Computed values

[r2SCAN meta-GGA] ZrTiMo in #74: nearest neighbours (Mo–Mo) = 2.58 Å, nearest neighbours (Ti–Mo) = 2.69 Å, nearest neighbours (Zr–Mo) = 3.08 Å
[r2SCAN+rVV10] K4Br3Cl in Pm-3m: nearest neighbours (K–Br) = 3.24 Å, nearest neighbours (K–Cl) = 3.24 Å